DFT results

formula	symmetry	case	method	remark	result
HfZr3Se8	P-3m1	nanosheet, 3-layer stack	PBE+D3(BJ)	-	mean distance to the closest neighbouring atom 2.678 Å; separation of the outermost nuclei along the surface normal 15.28 Å; mean interlayer distance 6.049 Å
HfGe2TiO8	I-4	-	PBEsol	-	volume per atom 9.8 A^3/atom
RhCuAl2 (1 1 0)	P4/mmm	4.2-Å-thick slab	LDA	-	workfunction 4.85 eV
SnGe2N4	Pm	-	r²SCAN	doubtful	orientationally averaged effective hole mass (harmonic average) 2.337 m_e